compound, symmetry, method, result
MgInGa, Amm2, DFT-r2SCAN, worst-axis ρ_0λ 9.32 ×10⁻¹⁶ Ω m²
SrNi2Ga9, P6/mmm, DFT-r2SCAN, worst-axis ρ_0λ 17.6 ×10⁻¹⁶ Ω m²
SmRu2Si2, I4/mmm, DFT-r2SCAN, worst-axis ρ_0λ 17.3 ×10⁻¹⁶ Ω m²
trinickel phosphide (Ni3P), Cmcm, DFT-r2SCAN, worst-axis ρ_0λ 19.4 ×10⁻¹⁶ Ω m²
Pd3CuGe2, Ibam, DFT-r2SCAN, worst-axis ρ_0λ 15.4 ×10⁻¹⁶ Ω m²
Hf2IrAl3, P63/mmc, DFT-r2SCAN, worst-axis ρ_0λ 36.5 ×10⁻¹⁶ Ω m²; degree of spin polarization of the current 3 %
Ca3Cu2In7, R-3m, DFT-r2SCAN, worst-axis ρ_0λ 22.9 ×10⁻¹⁶ Ω m²
BaAlSn, P-6m2, DFT-r2SCAN, worst-axis ρ_0λ 48.1 ×10⁻¹⁶ Ω m²
La2ScNi3Ge4, P-4m2, DFT-r2SCAN, worst-axis ρ_0λ 73.4 ×10⁻¹⁶ Ω m²
Sc2ZrP, Cmcm, DFT-r2SCAN, worst-axis ρ_0λ 105 ×10⁻¹⁶ Ω m²
TiMnSn, P63/mmc, DFT-r2SCAN, worst-axis ρ_0λ 17.7 ×10⁻¹⁶ Ω m²; degree of spin polarization of the current 34 %
Y4NiZn3, P4/mmm, DFT-r2SCAN, worst-axis ρ_0λ 17.8 ×10⁻¹⁶ Ω m²
Sc2HfRh3, Cmmm, DFT-r2SCAN, worst-axis ρ_0λ 10.9 ×10⁻¹⁶ Ω m²
Gd3RhAu2In3, P-62m, DFT-r2SCAN, worst-axis ρ_0λ 37.1 ×10⁻¹⁶ Ω m²
MgRhAg, P3m1, DFT-r2SCAN, worst-axis ρ_0λ 16.1 ×10⁻¹⁶ Ω m²
BaIrZn2In, P4/mmm, DFT-r2SCAN, worst-axis ρ_0λ 35.4 ×10⁻¹⁶ Ω m²
ZrAuAl, P-6m2, DFT-r2SCAN, worst-axis ρ_0λ 17.0 ×10⁻¹⁶ Ω m²
AuInTe, P3m1, r2SCAN+rVV10, worst-axis ρ_0λ 15.6 ×10⁻¹⁶ Ω m²
Ag3Zn4, I4/mmm, DFT-r2SCAN, worst-axis ρ_0λ 9.37 ×10⁻¹⁶ Ω m²
Ni2Ir, P-3m1, DFT-r2SCAN, worst-axis ρ_0λ 7.76 ×10⁻¹⁶ Ω m²; degree of spin polarization of the current 21 %
CuPtCl5, C2/c, r2SCAN+U+rVV10, worst-axis ρ_0λ 499 ×10⁻¹⁶ Ω m²
SrPt2SnSb, P21/m, DFT-r2SCAN, worst-axis ρ_0λ 52.9 ×10⁻¹⁶ Ω m²
CaMg2Au8, C2/m, DFT-r2SCAN, worst-axis ρ_0λ 22.1 ×10⁻¹⁶ Ω m²
TiNb, P21/m, DFT-r2SCAN, worst-axis ρ_0λ 13.9 ×10⁻¹⁶ Ω m²
Ca3Al11, Immm, DFT-r2SCAN, worst-axis ρ_0λ 22.4 ×10⁻¹⁶ Ω m²
Y2Si, Cmcm, DFT-r2SCAN, worst-axis ρ_0λ 80.5 ×10⁻¹⁶ Ω m²
LaIn2Sn, P4/mmm, DFT-r2SCAN, worst-axis ρ_0λ 12.6 ×10⁻¹⁶ Ω m²
Ca3CoC4, C2/m, DFT-r2SCAN, worst-axis ρ_0λ 271 ×10⁻¹⁶ Ω m²
Ti2Nb3Si4, P21/c, DFT-r2SCAN, worst-axis ρ_0λ 25.9 ×10⁻¹⁶ Ω m²
ScAuAl, P-62c, DFT-r2SCAN, worst-axis ρ_0λ 44.0 ×10⁻¹⁶ Ω m²
Cr4ZnGeC2, P-6m2, DFT-r2SCAN, worst-axis ρ_0λ 79.5 ×10⁻¹⁶ Ω m²; degree of spin polarization of the current 14 %
Mn2Fe, I4/mmm, DFT-r2SCAN, worst-axis ρ_0λ 13.5 ×10⁻¹⁶ Ω m²